* Li2Pt(11-20) surface (space group P6/mmm, hexagonal), 10.4 Å film: r²SCAN (remark: doubtful: it includes the strain energy of another functional's geometry) surface energy γ 0.95 J/m²
* fcc titanium(110) surface, 14.3 Å film: CHGNet 0.3.0 (machine-learned potential) surface energy γ 0.99 J/m²; vs measured: Ti (phase not stated): mean surface energy 1.7 J/m² (high temperature, printed temperature unit doubtful)
* In2GaAs2Sb(100) surface (space group Imm2, orthorhombic), 8.6 Å film: GGA-PBEsol surface energy γ 0.53 J/m²
* actinium nitride (AcN) (space group P63mc, hexagonal), (10-10) surface plane, 7.3 Å film: GGA-PBEsol surface energy γ 0.75 J/m²
* CsCl-type ScRu(110) surface, 4.5 Å film: r²SCAN (remark: doubtful: it includes the strain energy of another functional's geometry) surface energy γ 2.06 J/m²
* InGaPAs (space group P3m1), (11-20) surface, 6.1 Å film: SevenNet-0+D3(BJ) (machine-learned potential) surface energy γ 0.67 J/m²
* LiNbO3-type zinc metagermanate(11-20) surface (space group R3c, rhombohedral), 5.0 Å film: PBEsol+D3 (remark: doubtful: it includes the strain energy of another functional's geometry) surface energy γ 1.57 J/m²
* Al3PAs2 (space group P3m1), (11-20) surface, 9.9 Å film: r²SCAN surface energy γ 0.90 J/m²
* NbW2MoSi8(010) surface (space group Cmmm, orthorhombic), 11.9 Å film: PET-OMat-S (machine-learned potential) surface energy γ 2.12 J/m²
* Ti2HfCN2 (space group Imm2), (010) surface, 4.3 Å film: r²SCAN surface energy γ 1.72 J/m²
* hafnium titanate (HfTiO4) (space group I-4m2, tetragonal), (100) surface plane, 5.9 Å film: WC surface energy γ 0.91 J/m²
* CsCl-type TaW(110) surface, 6.9 Å film: DFT-LDA (remark: doubtful: it includes the strain energy of another functional's geometry) surface energy γ 3.38 J/m²
* TiSnTe4(110) surface (space group Imma, orthorhombic), 5.7 Å film: PET-OMAD-S (machine-learned potential) surface energy γ 0.26 J/m²
* NaBiSSe(11-20) surface (space group R3m, rhombohedral), 8.2 Å film: GGA-PBE (remark: doubtful: it includes the strain energy of another functional's geometry) surface energy γ 0.33 J/m²
* titania (TiO2) (space group P6222, hexagonal), (11-20) surface plane, 6.7 Å film: GGA-PBEsol surface energy γ 0.55 J/m²; vs measured: TiO2 (rutile, P42/mnm): mean surface energy 2.2 J/m² (surface enthalpy)
* YInN2(001) surface (space group I41/amd, tetragonal), 7.0 Å film: GGA-PBEsol surface energy γ 1.12 J/m²
* Ag3In(10-10) surface (space group P-3m1, trigonal), 10.4 Å film: GGA-PBEsol surface energy γ 0.59 J/m²
* zirconium titanate (ZrTiO4) (space group P2/c, monoclinic), (010) surface plane, 11.0 Å film: SevenNet-0 (machine-learned potential) surface energy γ 1.45 J/m²
* WCr2Si6(001) surface (space group C222, orthorhombic), 6.4 Å film: GGA-PBE (remark: doubtful: it includes the strain energy of another functional's geometry) surface energy γ 1.88 J/m²
* Pt2GeSi (space group Pmc21), (010) surface, 18.0 Å film: MACE-MPA-0 (machine-learned potential) surface energy γ 1.54 J/m²
* MgCuAl2 (space group Cmcm), (001) surface, 10.6 Å film: r²SCAN surface energy γ 1.58 J/m²
* CdZn2Se3(10-10) surface (space group P63mc, hexagonal), 3.5 Å film: GGA-PBEsol surface energy γ 0.28 J/m²
* CdHgZnTe3(010) surface (space group Imm2, orthorhombic), 4.5 Å film: PET-OMat-S (machine-learned potential) surface energy γ 0.13 J/m²
* RuIr(11-20) surface (space group P-6m2, hexagonal), 5.4 Å film: GGA-PBE (remark: doubtful: it includes the strain energy of another functional's geometry) surface energy γ 3.27 J/m²
* HfTiTaN3(11-20) surface (space group P3m1, trigonal), 4.6 Å film: r²SCAN (remark: doubtful: it includes the strain energy of another functional's geometry) surface energy γ 2.70 J/m²
* FeSi-type cobalt monogermanide(001) surface, 4.6 Å film: GGA-PBEsol surface energy γ 1.56 J/m²
* WMo (space group Cmmm), (010) surface, 4.5 Å film: r2SCAN+rVV10 (remark: doubtful: it includes the strain energy of another functional's geometry) surface energy γ 3.43 J/m²
* KNaGeF6(110) surface (space group F-43m, cubic), 5.9 Å film: revPBE+D3(BJ) (remark: doubtful: it includes the strain energy of another functional's geometry) surface energy γ 0.44 J/m²
* Pb2TeS(11-20) surface (space group R-3m, rhombohedral), 8.9 Å film: revPBE (remark: doubtful: it includes the strain energy of another functional's geometry) surface energy γ 0.11 J/m²
* WMo2 (space group P-3m1), (11-20) surface, 6.7 Å film: GGA-PBE surface energy γ 3.04 J/m²
* lithium iron(III) oxide (LiFeO2) (space group R-3m, rhombohedral), (11-20) surface plane, 5.6 Å film: r²SCAN (remark: doubtful: it includes the strain energy of another functional's geometry) surface energy γ 1.36 J/m²
* zincblende beryllium telluride(110) surface, 9.9 Å film: r2SCAN+D4 surface energy γ 0.55 J/m²